compound	symmetry	case	functional	remark	result
tetragonal Zn₂AuCaSi	I4mm	-2.4% [100] uniaxial strain	WC	-	density of states within about 0.2 eV of the Fermi level 0.331 states/eV per atom
rhombohedral Al₄InN₄Sb	R3m	-	hybrid DFT (HSE06)	doubtful: it includes the strain energy of another functional's geometry	energy of formation -0.8 eV per atom
orthorhombic Mg₃HgTe₂Se₂	Cmm2	-	MS0	-	energy of mixing from HgMg3Se4 and HgMg3Te4 in the P-43m structure 15.19 meV/atom
rhombohedral AlPd₂La	R3̄m	-	HSE12s	-	computed band gap 0.0 eV
tetragonal AgPd₂W	P4/mmm	-	DFT-PBEsol	-	density of states within about 0.2 eV of the Fermi level 0.489 states/eV per atom; mean Fermi velocity 5.884 10⁵ m/s; shear modulus (Hill average) 80.42 GPa; Young's modulus (Hill average) 212.5 GPa; elastic constant C11 366.4 GPa; elastic constant C12 93.76 GPa
tetragonal PdCr₂	P4/nmm	at a pressure of 2 GPa	DFT (r2SCAN)	without LO-TO splitting	top optical phonon 377 cm⁻¹
GeS	R-3m	-	DFT (LDA)	without LO-TO splitting	top optical phonon 340 cm⁻¹
tetragonal Ni₂Ru₄NbTa	I4/mmm	-	hybrid DFT (HSE06)	-	lowest optical phonon at the zone centre (negative if imaginary) 92.18 cm⁻¹
MgCdHgSe3	P3m1	-	PBEsol+D3	-	computed band gap 0.4 eV
orthorhombic GaRhS	Pmn2₁	-1% [010] uniaxial strain	hybrid DFT (HSE06)	without LO-TO splitting	top optical phonon 426 cm⁻¹
monoclinic Ag₂Y₂Ba₂SeS₅	Cm	-	TM	-	mean electron mass 0.46 electron masses
BaY2Ag3	P4/mmm	-	hybrid DFT (HSE06)	-	bulk modulus 47 GPa
hexagonal AgH	P6₃/mmc	-	hybrid DFT (HSE06)	-	volume 11 Å³ per atom
orthorhombic Ga₃Au₆NbTa₂	Cmmm	-	HSE03	-	density of states within about 0.4 eV of the Fermi level 0.403 states/eV per atom
monoclinic Cu₂AuAg₂	Cm	-	DFT-PBEsol	-	density of states within about 0.4 eV of the Fermi level 0.281 states/eV per atom; highest zone-centre vibration of the computed cell 190.0 cm⁻¹; energy of mixing from Au3Cu2 and Ag3Cu2 in the C2/m structure -20.64 meV/atom
tetragonal CdPb₆Se₇	I4/mmm	-0.5% (110) biaxial strain	DFT-PBEsol	-	volume 27 Å³ per atom